Calculated properties

the reaction Ru(CH2CHCHCH2)(PhEt)* → Ru(PhEt)* + CH2CHCHCH2* on Ru(0001) precovered with 7.5 O per nm², 1.59 nm² cell, PhEt: ethylbenzene / optB88-vdW//rev-vdW-DF2 (remark: the same calculation in rev-vdW-DF2 missed its lab check on clean surfaces' barriers; the barrier may be far too high, as the path may not begin at the reactant's lowest pose; DFT didn't follow the whole path; the saddle is mainly another motion than the bond's breaking) / ETS − E(gas-phase reactant) -0.34 eV / ΔΔE_TS (covered − clean, each vs. gas phase) 2.32 eV
surface reaction CH3CH(CH3)OH_ads → CH3CH(CH3)O_ads + H_ads on Ir(111) with 7.8 × 10¹⁴ cm⁻² of preadsorbed CO, 1.03 nm² cell / optB88-vdW//rev-vdW-DF2 (remark: the same calculation in rev-vdW-DF2 missed its lab check on clean surfaces' barriers; the layer rearranges into a higher form than its reference, and a lower one may exist; any barrier to entering the layer is left out) / ETS − E(gas-phase reactant) 0.19 eV
the reaction H2O2* → OOH* + H* on Mo(110) precovered with 2.3 (EtCp) per nm², 1.75 nm² cell / RPBE//rev-vdW-DF2 (remark: any barrier to entering the layer is left out; only an estimate, as no saddle converged) / ETS − E(gas-phase reactant) 0.40 eV
Rh(acac)(CO)2* → Rh(CH3C(O)CHC(CH2)O)(CO)2* + H* on Rh(211) with an Al precoverage of 5.6 per nm², 1.78 nm² cell, acac: acetylacetonate / r2SCAN+rVV10//rev-vdW-DF2 (remark: the same calculation in rev-vdW-DF2 missed its lab check on clean surfaces' barriers; the slab's lower magnetic state isn't used) / ETS − E(gas-phase reactant) -4.89 eV